{"compound": "H₃O⁺-assisted cleavage of the Ge-F bond of Ge(OH)₃-F by HF in aqueous solution", "system": "with 3 extra waters treated explicitly, 1 mol L⁻¹ preassembled etchant, via an associative path other than the lowest path identified", "method": "LC-ωPBE-D3(BJ)/SMD//B3LYP-D4", "remark": "this method missed its lab check", "activation free energy at 25 °C (largest rise from the reactants or any earlier minimum) [kJ/mol]": 47.8}
{"compound": "hydrolytic cleavage of the silicon–oxygen bond of the SiO₂ model compound Si(OSiH₃)F₂-OSiH₃ by H₃O⁺ in aqueous acid", "system": "4 additional explicit water molecules, 1 M etchant, associative mechanism", "method": "r2SCAN-D4/SMD//B3LYP-D4", "remark": "this method missed its lab check; probably too high, as the hydronium must stay beside the bond", "activation free energy at 25 °C (largest rise from the reactants or any earlier minimum) [kJ/mol]": 62.3, "log10(k_Eyring/s⁻¹) per bond at 25 °C with 1 mol/L etchant": 1.9}
{"compound": "Si–Si bond breaking by HF attack on SiH(SiH₃)₂-SiH₃ in water (cluster model for Si)", "system": "1 M etchant, +6 explicit H2O, direct reaction, no adduct formed", "method": "ωB97M-V/C-PCM//B3LYP-D4", "remark": "this method missed its lab check", "activation free energy at 25 °C (largest rise from the reactants or any earlier minimum) [kJ/mol]": 128.0, "log10(k_Eyring/s⁻¹) per bond at 25 °C with 1 mol/L etchant": -9.6}
{"compound": "SiH₂(SiH₃)-Br + H2O (aqueous Si-Br cleavage assisted by HF, cluster model of halogen-etched Si)", "system": "3 additional explicit water molecules, 1 M etchant, associative mechanism", "method": "ωB97M-V/SMD//B3LYP-D4", "remark": "this method missed its lab check; another of the molecules may react from a side branch more easily; rough, as its top isn't a saddle", "activation free energy at 25 °C (largest rise from the reactants or any earlier minimum) [kJ/mol]": 32.1, "log10(k_Eyring/s⁻¹) per bond at 25 °C with 1 mol/L etchant": 7.2}
{"compound": "the aqueous cleavage of the Zn-O bond of Zn(OH)(H2O)2-OZn(OH)(H2O)2 (a cluster model of an oxide of In, Ga, Zn or Sn, such as IGZO or ITO) by NH2OH (by its O)", "system": "3 further explicit waters, etchant at 1 mol/L, a path on which the metal first binds the new group", "method": "PBE0-D3(BJ)/SMD//B3LYP-D4", "remark": "this method missed its lab check; the metal has fewer neighbors than in many solids, so may react far more easily than its film; the metal may hold too few waters; ωB97M-V's barriers on metals are below measured ones; forms with a further bridge, which can be much lower, were left out", "Gibbs energy of activation at 25 °C taken as the largest increase from the reactants or any preceding minimum on or off the reaction path [kJ/mol]": 32.2, "log10(k_Eyring/s⁻¹) per bond at 25 °C with 1 mol/L etchant": 7.2}
{"compound": "MoO₂(OH)-NHMoO₂OH + HCl reaction in water (Mo–N cleavage, cluster model of an oxidized Mo nitride surface)", "system": "microsolvated by 3 additional H2O, c(preassociated etchant) = 1 mol/L, entering ligand first adds to the metal center", "method": "PBE0-D3(BJ)/SMD//B3LYP-D4", "remark": "this method missed its lab check; the metal has fewer neighbors than in many solids, so may react far more easily than its film; the metal may hold too few waters; ωB97M-V's barriers on metals are below measured ones; forms with a further bridge, which can be much lower, were left out", "activation free energy at 25 °C (largest rise from the reactants or any earlier minimum) [kJ/mol]": 17.2, "log10 of the Eyring rate constant per bond (s⁻¹) at 25 °C and 1 M preassociated etchant": 9.8}
{"compound": "the aqueous oxidation of the Si-Sb bond of SiH2(OH)-SbH2 (a cluster model of antimony-doped silicon) by H2O2 with F⁻", "system": "3 further explicit waters, etchant at 1 mol/L, its parts already together, an alternative to the lowest path found, multistep oxidation", "method": "ωB97M-V/SMD//B3LYP-D4", "remark": "this method missed its lab check; a structure keeps a stray imaginary mode", "activation free energy at 25 °C (largest rise from the reactants or any earlier minimum) [kJ/mol]": 78.1}
{"compound": "the aqueous oxidation of the Zn-Se bond of Zn(OH)(H2O)2-SeH (a cluster model of ZnSe) by Br2", "system": "3 further explicit waters, etchant at 1 mol/L, an alternative to the lowest path found, multistep oxidation", "method": "LC-ωPBE-D3(BJ)/SMD//B3LYP-D4", "remark": "this method missed its lab check; rough, as a constrained structure stands in for a saddle; the vibrations don't confirm a saddle; the metal has fewer neighbors than in many solids, so may react far more easily than its film; the metal may hold too few waters; ωB97M-V's barriers on metals are below measured ones", "activation free energy at 25 °C (largest rise from the reactants or any earlier minimum) [kJ/mol]": 12.3}
{"compound": "Si–O bond cleavage in Si(OH)F₂-OSiH₃ (a cluster model of SiO₂) by F⁻ in aqueous solution", "system": "4 additional explicit H₂O, etchant at 1 mol L⁻¹, alternative pathway (associative) rather than the lowest found", "method": "r2SCAN-D4/SMD//B3LYP-D4", "remark": "this method missed its lab check; the vibrations don't confirm a saddle", "activation free energy at 25 °C (largest rise from the reactants or any earlier minimum) [kJ/mol]": 55.2}
{"compound": "NH₃-assisted Si-Ge hydrolysis step in aqueous etching of SiGe (modeled by the SiH₃-GeH₃ cluster)", "system": "1 M etchant, +3 explicit H2O, direct reaction, no adduct formed", "method": "ωB97M-V/SMD//B3LYP-D4", "remark": "this method missed its lab check; ωB97M-V's barriers for Ge and SiGe are far above those from measured etch rates", "activation free energy at 25 °C (largest rise from the reactants or any earlier minimum) [kJ/mol]": 71.7, "log10(k_Eyring/s⁻¹) per bond at 25 °C with 1 mol/L etchant": 0.2, "per-bond log_10(k_TST/L mol⁻¹ s⁻¹) at 25 °C in the dilute limit": 0.2}
{"compound": "cleavage of the Sn-O bond of a Sn(CH₃)₂(OH)-OSn(OH)₂CH₃ model cluster (tin-oxo resist) by the anion OH⁻ in water", "system": "with 3 extra water molecules treated explicitly, 1 mol L⁻¹ etchant, via hydrolysis", "method": "r2SCAN-D4/SMD//B3LYP-D4", "remark": "this method missed its lab check; rough, as its top isn't a saddle; the metal has fewer neighbors than in many solids, so may react far more easily than its film; the metal may hold too few waters; ωB97M-V's barriers on metals are below measured ones; forms with a further bridge, which can be much lower, were left out", "activation free energy at 25 °C (largest rise from the reactants or any earlier minimum) [kJ/mol]": 15.3, "log10(k_Eyring/s⁻¹) per bond at 25 °C with 1 mol/L etchant": 10.1}
{"compound": "H₂O₂/NH₃-mediated oxidation of the Ge-Ge bond of GeH₂(OH)-GeH₃ (cluster model for Ge) in water", "system": "microsolvated with 3 more H2O, 1 mol/L etchant, pre-formed etchant complex, alternative route, oxidation in several steps", "method": "ωB97M-V/SMD//B3LYP-D4", "remark": "this method missed its lab check; ωB97M-V's barriers for Ge and SiGe are far above those from measured etch rates", "activation free energy at 25 °C (largest rise from the reactants or any earlier minimum) [kJ/mol]": 118.3}
{"compound": "Si–P rupture in SiH₂(OH)–PH₂ by NH₂O⁻ in aqueous medium (cluster model, Si:P)", "system": "3 additional explicit water molecules, 1 M etchant, associative mechanism", "method": "r2SCAN-D4/SMD//B3LYP-D4", "remark": "this method missed its lab check", "activation free energy at 25 °C (largest rise from the reactants or any earlier minimum) [kJ/mol]": 32.8, "log10(k_Eyring/s⁻¹) per bond at 25 °C with 1 mol/L etchant": 7.0}
{"compound": "the aqueous cleavage of the Si-O bond of SiF3-OGa(OH)2(H2O) (a cluster model of a silicate of Ga) by H3PO4", "system": "3 further explicit waters, etchant at 1 mol/L, associative path", "method": "PBE0-D3(BJ)/SMD//B3LYP-D4", "remark": "this method missed its lab check; the metal has fewer neighbors than in many solids, so may react far more easily than its film; the metal may hold too few waters; forms with a further bridge, which can be much lower, were left out", "activation free energy at 25 °C (largest rise from the reactants or any earlier minimum) [kJ/mol]": 34.2, "log10(k_Eyring/s⁻¹) per bond at 25 °C with 1 mol/L etchant": 6.8}
{"compound": "wet-etch step in which H₃PO₄ and H₃O⁺ in water jointly break the Si-O bond of the SiO₂ cluster model Si(OSiH₃)₂(OH)-OSiH₃", "system": "with 3 extra waters treated explicitly, 1 mol L⁻¹ preassembled etchant, via an associative path other than the lowest path identified", "method": "r2SCAN-D4/SMD//B3LYP-D4", "remark": "this method missed its lab check", "activation free energy at 25 °C (largest rise from the reactants or any earlier minimum) [kJ/mol]": 79.9}
{"compound": "the aqueous cleavage of the Si-Si bond of SiF3-SiH2CH3 (a cluster model of carbon-doped silicon) by water", "system": "3 further explicit waters, in pure water, associative path", "method": "ωB97M-V/SMD//B3LYP-D4", "remark": "this method missed its lab check; a lower path may exist", "activation free energy at 25 °C (largest rise from the reactants or any earlier minimum) [kJ/mol]": 128.4, "log10 of the Eyring rate constant per bond (s⁻¹) in pure water at 25 °C": -9.7}
{"compound": "aqueous cleavage of the Ge-Si bond of Ge(OH)2-Si on an edge of a ten-atom cage cut from silicon and capped with H, as on a (100) face, with Si elsewhere (a cluster model of SiGe) by water", "system": "model with 3 extra explicit waters, reacting directly in pure water without forming an adduct", "method": "r2SCAN-D4/SMD//B3LYP-D4", "remark": "this method missed its lab check; rough, as its top isn't a saddle; ωB97M-V's barriers for Ge and SiGe are far above those from measured etch rates", "activation free energy at 25 °C (largest rise from the reactants or any earlier minimum) [kJ/mol]": 121.6, "log10 of the Eyring rate constant per bond (s⁻¹) in pure water at 25 °C": -8.5}
{"compound": "the aqueous oxidation of the Ge-S bond of GeH2(OH)-SGeH3 (a cluster model of GeS2) by H2O2", "system": "3 further explicit waters, etchant at 1 mol/L, an alternative to the lowest path found, multistep oxidation", "method": "r2SCAN-D4/SMD//B3LYP-D4", "remark": "this method missed its lab check", "activation free energy at 25 °C (largest rise from the reactants or any earlier minimum) [kJ/mol]": 89.5}
{"compound": "reaction of HBr with Al(OH)₂(H₂O)–NH₂ (model compound for AlN) that cleaves the Al–N linkage in aqueous solution", "system": "microsolvated by 3 additional H2O, c(preassociated etchant) = 1 mol/L, entering ligand first adds to the metal center", "method": "PBE0-D3(BJ)/SMD//B3LYP-D4", "remark": "this method missed its lab check; the metal has fewer neighbors than in many solids, so may react far more easily than its film; the metal may hold too few waters; ωB97M-V's barriers on metals are below measured ones", "activation free energy at 25 °C (largest rise from the reactants or any earlier minimum) [kJ/mol]": 56.6, "log10 of the Eyring rate constant per bond (s⁻¹) at 25 °C and 1 M preassociated etchant": 2.9}
{"compound": "reaction of HBr with Al(OH)₂(H₂O)–AsH₂ (model compound for AlAs) that cleaves the Al–As linkage in aqueous solution", "system": "explicit solvation by 3 further H2O, 1 mol/L etchant with its constituents already together, a pathway other than the lowest identified, initiated by coordination of the new group to the metal", "method": "r2SCAN-D4/SMD//B3LYP-D4", "remark": "this method missed its lab check; the metal has fewer neighbors than in many solids, so may react far more easily than its film; the metal may hold too few waters; ωB97M-V's barriers on metals are below measured ones", "activation free energy at 25 °C (largest rise from the reactants or any earlier minimum) [kJ/mol]": 44.2}
{"compound": "the aqueous cleavage of the Hf-O bond of HfF3-OSi(OH)3 (a cluster model of a silicate of Hf) by H3PO4", "system": "3 further explicit waters, etchant at 1 mol/L, a path on which the metal first binds the new group", "method": "LC-ωPBE-D3(BJ)/SMD//B3LYP-D4", "remark": "this method missed its lab check; the metal has fewer neighbors than in many solids, so may react far more easily than its film; the metal may hold too few waters; ωB97M-V's barriers on metals are below measured ones; forms with a further bridge, which can be much lower, were left out", "activation free energy at 25 °C (largest rise from the reactants or any earlier minimum) [kJ/mol]": 42.0, "log10(k_Eyring/s⁻¹) per bond at 25 °C with 1 mol/L etchant": 5.4}
{"compound": "the aqueous cleavage of the Si-H bond of SiH2(OH)-H by water", "system": "3 further explicit waters, in pure water, associative path", "method": "r2SCAN-D4/SMD//B3LYP-D4", "remark": "this method missed its lab check", "activation free energy at 25 °C (largest rise from the reactants or any earlier minimum) [kJ/mol]": 81.3, "log10 of the Eyring rate constant per bond (s⁻¹) in pure water at 25 °C": -1.4}
{"compound": "aqueous cleavage of the Ge-Ge bond of GeH-Ge at a corner of a ten-atom cage cut from germanium and capped with H, as on a (111) face (a cluster model of germanium) by F⁻", "system": "explicit solvation by 3 further H2O, 1 mol dm⁻³ etchant, direct mechanism involving no adduct, as an alternative to the lowest route found", "method": "ωB97M-V/C-PCM//B3LYP-D4", "remark": "this method missed its lab check; rough, as a constrained structure stands in for a saddle; ωB97M-V's barriers for Ge and SiGe are far above those from measured etch rates", "activation free energy at 25 °C (largest rise from the reactants or any earlier minimum) [kJ/mol]": 153.5}
{"compound": "hydrolytic cleavage of the germanium–silicon bond of the SiGe model compound Ge(SiH₃)₃-SiH₃ by H₃O⁺ in aqueous acid", "system": "explicit solvation by 3 further H2O, 1 mol dm⁻³ etchant, direct mechanism involving no adduct, as an alternative to the lowest route found", "method": "LC-ωPBE-D3(BJ)/SMD//B3LYP-D4", "remark": "this method missed its lab check; ωB97M-V's barriers for Ge and SiGe are far above those from measured etch rates", "activation free energy at 25 °C (largest rise from the reactants or any earlier minimum) [kJ/mol]": 216.3}